Simulation summary

At the PBEsol ΔSCF on r2SCAN+rVV10 geometries level, a surface Pt atom (bonded to H and 9 Pt; level with the adsorbate-free surface's top heavy atom; one of 5 alike) beside reacted AsH3 (split into As (on Pt) and 3 × H (on Pt)) on Pt(111) (clean surface) (coverage = 0.94/nm2) (remark: its lab check passed, but had no case like this; other products may be lower) shows a Pt 4f7/2 core-level binding energy (CLBE, Fermi-level reference, aligned to one measured peak) of 70.88 eV and a XPS chemical shift of Pt 4f7/2 from the substrate component of -0.18 eV.